DFT results

Crystal; Space group; Case; Theory; Remark; Apparent charge-carrier density from the modulus of the mean Hall constant at 295 K [×10²² cm⁻³]; 295 K Hall mobility per nm of MFP [cm²/(V s)]
Sc₂Ni₂In; P4/mbm, tetragonal; r²SCAN geometry; PBEsol + Boltzmann transport with a constant mean free path; "the same calculation in r2SCAN missed its lab check; so anisotropic that a polycrystal's value can lie far from the mean"; 3.42; 1.10
LuOs₃B₂; P6/mmm, hexagonal; r²SCAN geometry; PBEsol + Boltzmann transport with a constant mean free path; "the same calculation in r2SCAN missed its lab check; the mean Hall coefficient's sign depends on the scattering that is assumed"; 19.0; 0.267